First-principles data

Task: estimate the DFT-r2SCAN result for GaN with 2.08% of anion sites occupied by P, in the layered hexagonal form held flat (stress-free, Ga48PN47 cell) (remark: not checked against measurements).
Answer: energy relative to the wurtzite phase 497.1 meV per formula unit

Q: What does r²SCAN+rVV10 give for vacancy-compensated Ca-doped zinc-blende AlN (12.5% of cation sites substituted, 4.17% of N sites vacant) (stress-free, one quasi-random Al42Ca6N46 cell) (remark: not checked against measurements)?
A: The energy relative to the wurtzite phase is 110.9 meV per formula unit.

Task: estimate the DFT-r2SCAN result for layered hexagonal (held flat) ZnO with Al on 12.5% of the cation sites and compensating vacancies on 6.25% of the cation sites (stress-free, one quasi-random Zn39Al6O48 cell) (remark: not checked against measurements).
Answer: energy relative to the wurtzite phase 68.4 meV per formula unit

Task: estimate the DFT-r2SCAN result for cubic rocksalt (B1) GaN with zinc and tin substituting 12.5% and 12.5% of the cations, respectively (stress-free, one quasi-random Ga36Zn6Sn6N48 cell) (remark: the same calculation in r2SCAN+rVV10 missed its lab check).
Answer: energy relative to the wurtzite phase 782.3 meV per formula unit